DFT results

## Ti15Ga5Sn4 in Cmcm, N interstitial
DFT (r2SCAN) results
binding energy of one added N atom: 3.97 eV
volume that one added N atom takes up: -3.4 Å³
change of the cell's net moment with one N atom added: 0.06 μB

## Zr25Pd3Ge12 in P-31m, N interstitial
DFT (r2SCAN) results
binding energy of one added N atom: 4.33 eV
volume that one added N atom takes up: -3.4 Å³
change of the cell's net moment with one N atom added: 0.00 μB

## Sc6Pd7Al16 in Fm-3m, interstitial N
DFT (r2SCAN) results
binding energy of one added N atom: 4.58 eV
volume that one added N atom takes up: -4.1 Å³
change of the cell's net moment with one N atom added: -6.64 μB

## Ti5Si4 in P4_12_12, N interstitial
DFT (r2SCAN) results
binding energy of one added N atom: 1.02 eV
volume that one added N atom takes up: 6.3 Å³
change of the cell's net moment with one N atom added: 0.00 μB

## HfTi2Ni2 in C2/m, N interstitial
DFT (r2SCAN) results
binding energy of one added N atom: 4.49 eV
volume that one added N atom takes up: 1.6 Å³
change of the cell's net moment with one N atom added: 0.00 μB

## Sc3PdAl2 in Fd-3m, N interstitial
DFT (r2SCAN) results
binding energy of one added N atom: 4.52 eV
volume that one added N atom takes up: -3.1 Å³
change of the cell's net moment with one N atom added: -2.3 μB

## Lu3Si2 in P4/mbm, N interstitial
DFT (r2SCAN) results
binding energy of one added N atom: 3.26 eV
volume that one added N atom takes up: 2.6 Å³
change of the cell's net moment with one N atom added: -0.92 μB

## Ti20Ga7Sn8 in Pmma, N interstitial
DFT (r2SCAN) results
binding energy of one added N atom: 4.04 eV
volume that one added N atom takes up: -1.0 Å³
change of the cell's net moment with one N atom added: 0.11 μB

## Y4Mg3Si2 in P2/m, N interstitial
DFT (r2SCAN) results
binding energy of one added N atom: 3.70 eV
volume that one added N atom takes up: 0.2 Å³
change of the cell's net moment with one N atom added: -0.87 μB

## LiY5Al3 in P6_3/mcm, N interstitial
DFT (r2SCAN) results
remark: in a cell of 18 atoms
binding energy of one added N atom: 3.20 eV
volume that one added N atom takes up: 2.3 Å³

## SrLaSc3RuSn2 in P4/mmm, interstitial N
DFT (r2SCAN) results
binding energy of one added N atom: 4.45 eV
volume that one added N atom takes up: -6.1 Å³
change of the cell's net moment with one N atom added: 0.00 μB

## Ti2Ni3 in Cmcm, N interstitial
DFT (r2SCAN) results
remark: in a cell of 20 atoms
binding energy of one added N atom: 2.41 eV
volume that one added N atom takes up: 4.7 Å³